First-principles data

crystal  space group  method  optical absorption edge at 1 μm⁻¹ (direct transitions only) [eV]  theoretical absorption threshold measured from the band-gap energy [eV]  optical absorption edge at 10 μm⁻¹ (direct transitions only) [eV]  direct absorption coefficient at 589 nm [per μm]  ideal solar cell efficiency for a 0.5 μm thick absorber with direct absorption only [%]
trigonal Al2GeLa6S14  P3  r2SCAN shifted to the HSE06 gap  3.30  0.35  3.80  0.00  2.2